Computed values

FeIr₂ [No. 164] / hybrid DFT (HSE06) / theoretical VBM–CBM gap: 0.00 eV
Ir₂Rh [No. 139], (100) facet, 4.0 Å thin film / DFT (r2SCAN) / theoretical VBM–CBM gap: 0.00 eV
AsGa₂InP₂ [No. 44] / DFT (PBEsol) / theoretical VBM–CBM gap: 0.67 eV
Ga₂Ge₄La₃, thin (001)-oriented layer, slab thickness of about 8 Å, surface indexed in the ordered cell / HISS+SOC / theoretical VBM–CBM gap: 0.00 eV
GeLaRh [No. 194] / r2SCAN+SOC / theoretical VBM–CBM gap: 0.00 eV
Fe₅Ge [No. 164], (11-20) facet, 8.0 Å thin film / SOGGA / theoretical VBM–CBM gap: 0.00 eV
PdAuIn2, (110) film, about 12 Å thick, with Cu for the outermost In / hybrid DFT (HSE06) / theoretical VBM–CBM gap: 0.00 eV
Sc2Co2Si [C2/c], (010) surface, 10.0 Å film / hybrid DFT (HSE06) / theoretical VBM–CBM gap: 0.00 eV
Ga₄GeLaRhSi [No. 99] / DFT (r2SCAN) / theoretical VBM–CBM gap: 0.00 eV
NiCu2Zn3 [P-3m1], (10-10) surface, 3.5 Å film / r2SCAN+rVV10 / theoretical VBM–CBM gap: 0.00 eV
C₃Ca₂ [No. 58] / TASK / theoretical VBM–CBM gap: 2.40 eV
ScAgSe2 [P212121], (001) surface, 19.6 Å film / hybrid DFT (HSE06) / theoretical VBM–CBM gap: 1.76 eV
AsMo₂S₂ [No. 11], (010) facet, 6.3 Å thin film / DFT (r2SCAN) / theoretical VBM–CBM gap: 0.00 eV
AuBa₂Cu, thin (11-20)-oriented layer, about 9 Å thick, with mercury in place of the outermost gold / N12-SX / theoretical VBM–CBM gap: 0.00 eV
BiIn3Sb2Te9 [Cm], sheet, 2 layers / HSE12s / theoretical VBM–CBM gap: 0.49 eV
As₂Cs₂KNaRb₂ [No. 156] / DFT (r2SCAN) / theoretical VBM–CBM gap: 0.29 eV